Compound  Symmetry  System  Theory  Remark  Result
amorphous In-Ga oxide (In:Ga = 1:5)  -  O atom (neighbours Ga at 1.85 Å (which has 4 O), Ga at 1.91 Å (4 O), Ga at 1.96 Å (4 O); 2.23 Å from the defect) at an O vacancy (charge +2; the missing O was bonded to 3 Ga; nearest metals Ga at 1.8 Å, Ga at 2.3 Å, Ga at 2.4 Å, Ga at 2.5 Å and In at 3.5 Å)  r²SCAN with half a core hole  such values missed their lab check; a learned potential made the glass  chemical shift of the O K absorption edge onset vs. the same atom with the defect absent 0.14 eV; change in oxygen K-edge X-ray absorption centroid energy from that of the same atom without the defect -0.17 eV
Se-substituted N dangling bond (two Si and one Ga back-bond) near the interface of Si3N4 grown on the polar faces of GaN  -  1.4 Å into amorphous Si3N4 from interface 1 (Ga face, (0001), of GaN)  DFT (r2SCAN)  one site in one model; not checked against measurements  passivation reaction energy (negative if exothermic) exchanging atoms with trigonal Se and N2 molecules (Fermi level at mid-gap of GaN) -0.11 eV
a-InGaZnO (In:Ga:Zn = 1:4:1)  -  O atom (bonded to 3 Ga at 1.82 to 1.97 Å), quenched, defect-free, sample ID 8  LAK on r²SCAN geometries  such values missed their lab check; a learned potential made the glass  ¹⁷O QCC (C_Q) 3.80 MHz
the gas-phase ligand exchange W(CH3)6 + BH3 → WH(CH3)5 + BH2CH3  -  -  transition-state theory with Eckart tunneling on r²SCAN-D4//ωB97X-D3(BJ) (ωB97X-V for some structures)  not checked against measurements; overstated, as the saddle lies below the reactants  log₁₀ of the rate coefficient in cm³ molecule⁻¹ s⁻¹ at 100 °C in the high-pressure limit -12.6; log₁₀ of the rate coefficient in cm³ molecule⁻¹ s⁻¹ at 200 °C in the high-pressure limit -12.7; log₁₀ of the rate coefficient in cm³ molecule⁻¹ s⁻¹ at 300 °C in the high-pressure limit -12.7; log₁₀ of the rate coefficient in cm³ molecule⁻¹ s⁻¹ at 400 °C in the high-pressure limit -12.7
a-InZnO (In:Zn = 1:2)  -  O atom (bonded to 2 In and 3 Zn; 3.58 Å from the defect) at interstitial H (charge +1; as a hydroxyl; nearest metals Zn at 2.5 Å, Zn at 2.5 Å, Zn at 2.7 Å, Zn at 2.7 Å and In at 2.8 Å)  HSE06 on r²SCAN geometries  such values missed their lab check; a learned potential made the glass  ¹⁷O QCC (C_Q) 3.23 MHz
a-InGaZnO (In:Ga:Zn = 1:3:6)  -  O atom (neighbours Zn at 1.88 Å (which has 4 O), Zn at 1.89 Å (4 O), Zn at 1.92 Å (3 O), Zn at 2.37 Å (4 O); 2.66 Å from the defect) at interstitial H (charge -1; as H on metal; nearest metals Zn at 1.7 Å, Zn at 1.7 Å, Zn at 3.1 Å, Zn at 3.1 Å and Zn at 3.3 Å)  DFT (r2SCAN)  not checked against measurements; a learned potential made the glass; usually not the lowest form at this charge; without the cell's charged background, about 0.2 eV higher per unit of positive charge; with the core hole its sign may differ  initial-state ΔBE(O 1s) vs. the O mean in the defect-free film -0.84 eV; ΔE_B(O 1s, initial state) with respect to the same site in the defect-free cell -0.62 eV
monoclinic HfO2  P21/c  Sn on Hf's site next to Ti on Hf's site, charge +1, spin 1/2, about C1 symmetry, nucleus: O with 3 Hf at 2.15 to 2.24 Å and 1 Ti at 2.24 Å, 2.83 Å from the atom with the most spin  PBEsol on HSE06 geometries  -  ¹⁷O Fermi contact term -1.01 MHz; anisotropic ¹⁷O hyperfine coupling constant b (A∥ = a + 2b) -2.84 MHz; ¹⁷O NQCC -1.51 MHz; spin density integrated over the atom's Voronoi cell 0.016 electrons
wurtzite AlN  P63mc  Mg on Al's site next to Zr on Al's site, charge -1, spin 1/2, about Cs symmetry, nucleus: Mg with 4 N at 2.00 to 2.07 Å, part of the defect, 2.94 Å from the atom with the most spin  hybrid DFT (HSE06)  the isotropic part lacks core polarization  ²⁵Mg Fermi contact term a_iso 0.10 MHz; axial component b of the ²⁵Mg hyperfine tensor (A_∥ = A_iso + 2b) 0.18 MHz
C in fcc Cu: grain-boundary diffusion, Σ9 (114)[1-10] symmetric tilt  -  -  DFT-PBEsol  the same calculation in r2SCAN missed its lab check  E(substitutional C) − E(most stable C state there) 0.84 eV; relative stability of the C interstitial (energy above the lowest-energy C state there) 0.00 eV
uncovered (0001) face of ruthenium  -  band of the skeletal bend at CH bonded to two C and Ru (mixed with the Ru-C stretch of CH bonded to two C and Ru; the lower in wavenumber of 2 such; 2 modes per cell) at the reacting site before the step C5H5* + H* → CpH (earlier: CpH dissociates at a bond to H), 1.0 nm² surface cell  r²SCAN+rVV10  such values missed their lab check in r2SCAN+rVV10  harmonic wavenumber of the lowest mode in the band 598 cm^-1; max. harmonic freq. in the band 613 cm^-1
H at an interstitial site in amorphous In-W oxide (In:W = 14:1 at. ratio)  -  E_F = E_C, 18 sampled sites capable of trapping electrons  hybrid DFT (HSE06)  a learned potential made the glass; not checked against measurements; single trapped electrons weren't searched, and may be lower in hybrids  fraction of sites with thermodynamically stable charge state +1 100 %
HfO2 in the tetragonal P42/nmc phase with 9.38% lanthanum and 9.38% vanadium substitution on the cation sublattice  -  zero pressure, one Hf26La3V3O64 SQS  r²SCAN+rVV10  this method missed its lab check; the tetragonal cell is distorted, and is tetragonal only on average  mean static dielectric constant at fixed strain 33.6; smallest principal static relative permittivity, strain-clamped 23.5; median principal value of the static relative permittivity tensor, constant strain 36.2; largest principal static relative permittivity ε^S 41.0